compound & symmetry & case & method & remark & surface energy [J/m²] & expt. \\
\hline
N$_{2}$NaTa (0001) & R$\bar{3}$m & - & r2SCAN+rVV10 & - & 1.35 & - \\
AlN$_{3}$SiSr (110) & Cc & - & r2SCAN & may be polar & 1.62 & - \\
CdRuY$_{4}$ (111) & F$\bar{4}$3m & - & r2SCAN & - & 1.05 & - \\
cotunnite-type BaI$_{2}$ (100) & - & - & r2SCAN+rVV10 & - & 0.32 & - \\
cubic La2O3 & Ia-3 & (110) surface & r2SCAN & - & 0.92 & - \\
N$_{2}$Zr$_{3}$ (11$\bar{2}$0) & R$\bar{3}$c & - & r2SCAN+rVV10 & - & 2.63 & - \\
Co$_{4}$MnTh (30$\bar{3}$1) & P$\bar{6}$m2 & - & r2SCAN & - & 1.97 & - \\
GaLiZn$_{3}$ (10$\bar{1}$) & P2$_{1}$/m & - & r2SCAN & - & 0.61 & - \\
PtTi$_{2}$ (100) & Fd$\bar{3}$m & - & r2SCAN & - & 2.16 & - \\
BaGe (010) & Cmcm & - & r2SCAN & - & 0.29 & - \\
C$_{2}$HfZr$_{2}$ (131) & C2/c & - & r2SCAN & - & 1.90 & - \\
K4BeP2 & R-3m & (10-11) surface & r2SCAN+rVV10 & - & 0.30 & - \\
CuGa$_{5}$Se$_{8}$ (001) & P$\bar{4}$2m & - & r2SCAN & - & 0.26 & - \\
AlCr$_{8}$Ta$_{3}$ (0001) & P3m1 & NM calculation & r2SCAN & - & 3.08 & - \\
As$_{7}$In$_{8}$Sb (311) & F$\bar{4}$3m & - & r2SCAN & - & 0.67 & - \\
N$_{2}$ScTi$_{2}$ (01$\bar{1}$5) & R$\bar{3}$m & - & r2SCAN & - & 1.64 & - \\
Cu$_{4}$LaY$_{5}$ (111) & P4/m & - & r2SCAN & - & 1.10 & - \\
Ga$_{2}$Lu$_{3}$Mn$_{3}$Si (10$\bar{1}$0) & P$\bar{6}$2m & - & r2SCAN & - & 1.75 & - \\
B$_{3}$TiV (101) & Cmcm & - & r2SCAN & - & 3.39 & - \\
AuRbS$_{3}$ (001) & C2/c & - & r2SCAN & - & 0.12 & - \\
In$_{3}$Pd$_{2}$ (01$\bar{1}$2) & P$\bar{3}$m1 & - & r2SCAN+rVV10 & - & 1.26 & - \\
Bi (010) & C2/m & - & r2SCAN+rVV10 & perhaps lowered by a distortion & 0.43 & Bi (phase not stated): mean surface energy = 0.521 J/m² (512 K, in vacuum or argon) \\
N$_{4}$Sr$_{4}$Ti (10$\bar{1}$) & P$\bar{1}$ & - & r2SCAN+rVV10 & - & 0.94 & - \\
ScNbPd2Sn2 & R3m & (11-26) surface & r2SCAN & may be polar & 1.65 & - \\
Hf$_{2}$Zn (102) & I4/mmm & - & r2SCAN+rVV10 & - & 2.25 & - \\
Bi$_{2}$Te$_{3}$ (0001) & R$\bar{3}$m & - & r2SCAN+rVV10 & - & 0.15 & - \\
BCo$_{2}$Fe (201) & Pnma & - & r2SCAN & - & 2.63 & - \\
Ni3Sn-type InTi$_{3}$ (20$\bar{2}$1) & - & - & r2SCAN+rVV10 & - & 1.94 & - \\
Y2FeCrO6 & P21/c & (111) surface & r2SCAN & - & 1.47 & - \\
MgNi$_{2}$Tb$_{2}$ (100) & P4/mbm & NM calculation & r2SCAN+rVV10 & - & 1.47 & - \\
DySnZr (001) & I4/mmm & - & r2SCAN & - & 0.80 & - \\
O$_{6}$Sr$_{2}$TaTm (010) & P2$_{1}$/c & - & r2SCAN & - & 1.36 & - \\